First-principles data

a shorted capacitor of polar (Pca21) Hf0.5Zr0.5O2 (111) between Ru(0001) electrodes (6 cation planes thick, ordered alloy, hcp Ru strained to fit the film, abrupt single-domain model, polarization counted from cubic fluorite, with Al in place of all the outermost cations and 1/2 O removed for each outermost cation at its top interface) was studied in RPBE on r2SCAN+rVV10 geometries (remark: not checked against measurements; such voltages were far off in lab checks, mostly with the wrong sign), where its built-in potential Vbi (n-type Schottky barrier at the top electrode minus that at the bottom, at D = 0) equals 0.01 V.
Within r2SCAN, an In atom (bonded to 6 O; 3.39 Å from the defect) at interstitial H (charge -1; as a hydroxyl; nearest metals Zn at 2.3 Å, Zn at 2.5 Å, Zn at 2.6 Å, In at 2.7 Å and Ga at 3.3 Å) in amorphous form of InGaZnO4 (remark: such values missed their lab check, which had only other elements; a learned potential made the glass; it may ionize in a larger cell; metals trap two of the electrons, and in HSE06 such forms are almost never as stable as charge +1) is found to have a nuclear quadrupole interaction constant C_Q(¹¹⁵In) of -106 MHz and an asymmetry parameter of the nuclear quadrupole interaction of 0.35.